DFT results

| Formula | Symmetry | Functional | Result |
|---|---|---|---|
| cubic antifluorite IrK2Cl6 | - | DFT (PBE) | net moment 0.11 μB per atom |
| RbKO | R-3m | r2SCAN+rVV10 | density 3.14 g/cm³; energy above competing phases 43 meV/atom; cohesive energy 2.66 eV/atom |
| OsRe3Hf2 | P63/mmc | DFT (r2SCAN) | density 18.08 g/cm³; cohesive energy 7.70 eV/atom; states at Fermi level 0.679 per eV per atom |
| Pb(OH)2 (lead hydroxide) | Fdd2 | hybrid DFT (HSE06) | calculated least direct gap 4.71 eV |
| Cu2HfSi2 | I4/mmm | DFT (r2SCAN) | energy of formation -0.40 eV per atom |
| CrSiP2 | C2 | DFT (r2SCAN) | density 3.07 g/cm³; cohesive energy 3.95 eV/atom |
| CuFeO(AsO4) | C2/c | hybrid DFT (HSE06) | volume 11.9 Å³ per atom |
| ordered Ba0.5Ca0.5Te | I41/amd | r2SCAN+rVV10 | net moment 0.00 μB per atom |
| ordered Cs0.5Li0.5F | Cmcm | DFT (r2SCAN) | net moment 0.00 μB per atom |
| Zn2Au3Li2 | I213 | DFT (PBE) | density 10.09 g/cm³; energy above competing phases 88 meV/atom; cohesive energy 2.42 eV/atom; states at Fermi level 0.24 per eV per atom |
| MgLiH4 | P4/mmm | DFT (r2SCAN) | density 1.21 g/cm³; energy above competing phases 293 meV/atom; cohesive energy 2.10 eV/atom; states at Fermi level 0.13 per eV per atom |
| GaGeTe (gallium germanium telluride) | P-3m1 | r2SCAN+rVV10 | volume 27.7 Å³ per atom |
| NaFe2F6 | P-31c | r2SCAN+U | density 3.53 g/cm³; energy above competing phases 23 meV/atom |
| Ni3MnH | Pm-3m | DFT (PBE) | volume 9.6 Å³ per atom |
| Li2CrCl4 | C2/m | DFT (PBE) | net moment 0.00 μB per atom |
| CsVO3 | Pbcm | r2SCAN+U | density 3.97 g/cm³; energy above competing phases -30 meV/atom |